DFT results

model SiOCH: methylated a-SiO<sub>2</sub>, 2.8 Si-CH<sub>3</sub> nm⁻², 1.4 OH nm⁻², reaction O-H* + RuCpEt(CO)2 → O-Ru(C5H5)(CO)2* + C2H6 (RuCpEt(CO)2 = dicarbonyl(cyclopentadienyl)(ethyl)ruthenium) at a full inhibitor layer of acetic acid (bound by AcOH + OH* → C2H3O2* + H2O; 0.7 per nm²), A = 1.45 nm², P = 10 Pa by transition-state theory on ωB97M-V//r2SCAN+rVV10 (remark: not checked against measurements; one patch of a glass that a learned potential made; the slab may have a lower form; with estimated vibrations) → log10 of the net rate per site in s⁻¹, ignoring competing reactions (150 °C) -20.6, log10 of the net rate per site in s⁻¹, ignoring competing reactions (250 °C) -16.9, log10 of the net rate per site in s⁻¹, ignoring competing reactions (350 °C) -14.4